Simulation summary

KNaAuP [P2_1/m, monoclinic] | r²SCAN+rVV10 shifted to the HSE06 gap | computed onset above band gap: 0.37 eV | onset of direct absorption at 10 per μm: 1.67 eV
K2NaScAs2 [Ibam] | r²SCAN+rVV10 shifted to the HSE06 gap | computed onset above band gap: 0.46 eV | onset of direct absorption at 10 per μm: 2.56 eV | direct absorption at 589 nm: 0.29 per μm | efficiency of an ideal solar cell 0.5 μm thick by direct absorption: 13.3 %
FrNa2NbSe4 [I-42m] | r²SCAN+rVV10 shifted to the HSE06 gap | computed onset above band gap: 0.01 eV | onset of direct absorption at 10 per μm: 2.92 eV | direct absorption at 589 nm: 0.00 per μm | efficiency of an ideal solar cell 0.5 μm thick by direct absorption: 11.1 %
chalcopyrite MgSnAs2 [I-42d] | r²SCAN+rVV10 shifted to the HSE06 gap | computed onset above band gap: 0.11 eV | onset of direct absorption at 10 per μm: 2.29 eV | direct absorption at 589 nm: 6.5 per μm | efficiency of an ideal solar cell 0.5 μm thick by direct absorption: 29.8 %
MgCr2O2(PO4)2 [P1, triclinic] | r²SCAN+U shifted to the HSE06 gap | computed onset above band gap: 0.01 eV | onset of direct absorption at 10 per μm: 1.38 eV
YI2 [R3m] | r²SCAN+rVV10 shifted to the HSE06 gap | computed onset above band gap: 0.03 eV | onset of direct absorption at 10 per μm: 1.31 eV | direct absorption at 589 nm: 16 per μm | efficiency of an ideal solar cell 0.5 μm thick by direct absorption: 28.6 %
K2PtI2Br4 [I4/mmm, tetragonal] | r²SCAN+rVV10 shifted to the HSE06 gap | computed onset above band gap: 0.74 eV | onset of direct absorption at 10 per μm: 2.50 eV | direct absorption at 589 nm: 0.41 per μm | efficiency of an ideal solar cell 0.5 μm thick by direct absorption: 12.0 %
RbGdMgTe3 [Cmcm] | r²SCAN+rVV10 shifted to the HSE06 gap | computed onset above band gap: 0.25 eV | onset of direct absorption at 10 per μm: 2.86 eV | direct absorption at 589 nm: 0.00 per μm | efficiency of an ideal solar cell 0.5 μm thick by direct absorption: 9.5 %
Pb4MnSb3O13 [Cm] | r²SCAN+U shifted to the HSE06 gap | computed onset above band gap: 0.36 eV | onset of direct absorption at 10 per μm: 3.86 eV | direct absorption at 589 nm: 0.017 per μm | efficiency of an ideal solar cell 0.5 μm thick by direct absorption: 7.1 %
Ba2ZnTe2F2 [P-4m2, tetragonal] | r²SCAN+rVV10 shifted to the HSE06 gap | computed onset above band gap: 0.28 eV | onset of direct absorption at 10 per μm: 3.97 eV | direct absorption at 589 nm: 0.00 per μm | efficiency of an ideal solar cell 0.5 μm thick by direct absorption: 9.9 %
NaMgSnCl6 [P-31c] | r²SCAN+rVV10 shifted to the HSE06 gap | computed onset above band gap: 2.57 eV | onset of direct absorption at 10 per μm: 4.21 eV | direct absorption at 589 nm: 0.00 per μm | efficiency of an ideal solar cell 0.5 μm thick by direct absorption: 0.3 %
RbGaAs [C2/m] | r²SCAN+rVV10 shifted to the HSE06 gap | computed onset above band gap: 0.39 eV | onset of direct absorption at 10 per μm: 1.92 eV | direct absorption at 589 nm: 13 per μm | efficiency of an ideal solar cell 0.5 μm thick by direct absorption: 18.9 %